First-principles data

[r2SCAN meta-GGA] normal spinel magnesium aluminium oxide, under biaxial strain of -3% in the (110) plane: E(ε) − E(0) = 23.55 meV per atom, mean biaxial stress (tension positive) = -13.22 GPa
[r2SCAN+D3(BJ)-ATM] S2 Sb3 Sc1 Se4 in Pm: volume = 26.1 Å3/atom
[PET-OMat-S (machine-learned potential)] In3 Lu6 N2 P1 in C2/m: formation energy from the elements = -1.03 eV per atom
[HSE06 hybrid DFT] Au2 Pd1 Sn4 in R-3m: bulk modulus K = 83 GPa